HSE06 hybrid DFT run on fully strained Si₀.₅Ge₀.₅ on Si(001), Ge atom (bonded to 1 Si at 2.41 Å and 2 Ge at 2.48 to 2.50 Å; 2.0 Å from the defect's centre; 6.1 Å into the Si0.5Ge0.5 from the interface) at a Si vacancy (charge -2; 4.9 Å into the Si0.5Ge0.5 from the interface) in a stack (remark: one small model of the interface) finished: ground-state intrinsic atomic orbital (IAO) charge on the germanium atom = -0.21 e
HSE06 hybrid DFT run on GeO₂ on (001)-oriented Ge, Ge atom (bonded to 4 Ge at 2.45 to 2.78 Å; 4.4 Å from the defect's centre; 5.2 Å into the Ge from the interface) at interstitial H (charge -1; 7.8 Å into the Ge from the interface) in a stack (remark: one small model of the interface) finished: ground-state intrinsic atomic orbital (IAO) charge on the germanium atom = -0.12 e